aminated monoclinic HfO2(001), with 3.8 bridging NH2 and 3.8 bridging OH per nm², reaction O-H* + MoO2Cl2 → O-MoO2Cl* + HCl at a full inhibitor layer of aniline (bound by aniline + NH2* → C6H6N* + NH3; 3.8 per nm²), less one molecule per cell,, 1.06 nm² cell, gas at 10 Pa; transition-state theory on r2SCAN+rVV10 (remark: not checked against measurements; from a constrained structure, not a true saddle; the slab has a lower form; the true top may be higher; with estimated vibrations); log10 of the first-order pre-exponential factor for reaction of the adsorbed species in s⁻¹ at 400 °C: 14.0; log10 of the surface reaction rate constant relative to the adsorbed state, k in s⁻¹, T = 400 °C: 2.8